Simulation summary

Compound & Space group & Case & Method & Remark & Result \\
\hline
Ca2MgN2 & C2/m & -0.5% biaxial strain in the (001) plane & HSE06 & - & maximum distance from Ca to its first-shell neighbors 3.036 Å; strain along the (001) plane normal 0.368 % \\
tetragonal K2TaSCl5 & I4mm & - & N12 & doubtful: it includes the strain energy of another functional's geometry & E_form -1.49 eV/atom \\
trigonal K3ClBr2 & P-3m1 & - & LDA & - & average volume per atom 30.9 A^3/atom \\
rhombohedral molybdenum triboride (MoB3) & R-3m & (0001)-plane biaxial strain: +2.4%, cell clamped out of plane & PBEsol & without LO-TO splitting & highest phonon wavenumber at q = 0 (without LO–TO splitting) 868 cm^-1 \\
orthorhombic CsCa2TaO5 & Immm & - & r²SCAN & - & E_form -3.00 eV/atom \\
tetragonal TaMoRu3Co3 & P4mm & - & SevenNet-0 (machine-learned potential) & - & softest optical mode frequency at q = 0 (negative if unstable) 86.49 cm^-1 \\
monoclinic Fr2Na3I2Cl3 & Cm & - & PET-MAD-S 1.6 (machine-learned potential) & - & Voigt–Reuss–Hill shear modulus 5.33 GPa; E_Hill 14.29 GPa; highest Γ-point phonon frequency of the simulation cell 211.5 cm^-1; ΔE_mix vs. C2/m Fr2Na3I5 and C2/m Fr2Na3Cl5 14.50 meV atom⁻¹; ν (Hill average) 0.340; speed of sound (longitudinal, polycrystalline) 2.362 km s⁻¹ \\
Rb2KIrBr6 & Fm-3m & - & HSE06 & - & average volume per atom 35.0 A^3/atom \\
tetragonal CsSrH2F & P4/mmm & - & r2SCAN+D3(BJ) & - & softest optical mode frequency at q = 0 (negative if unstable) 48.21 cm^-1; ε∞ (isotropic average) 2.763; static refractive index n(0) averaged over directions 1.662; birefringence (ne − no) -0.010 \\
orthorhombic Ag2CdHfS2Te2 & Fmm2 & - & HSE06 & - & average volume per atom 29.1 A^3/atom \\
orthorhombic InGaAlSb3 & Cmc2_1 & - & r²SCAN & - & softest optical mode frequency at q = 0 (negative if unstable) 33.95 cm^-1; directionally averaged lattice thermal conductivity κL at 300 K 14.43 W/m·K; average lattice thermal conductivity of the isotopically pure crystal at 300 K 14.55 W/m·K \\
orthorhombic Si2CSn & Fmm2 & - & mBJ & - & hole eff. mass (directional harmonic avg.) 0.301 m0 \\